Simulation summary

| formula | functional | remark | maximum local magnetic moment [μ_B] | magnetic polarization J [T] | min(E$_{non}$-FM) − E$_{FM}$ [meV per magnetic atom] |
|---|---|---|---|---|---|
| hexagonal dirubidium hexafluoromanganate | HSE06 | the magnetic order is undecided | 2.52 | 0.23 | 0.0 |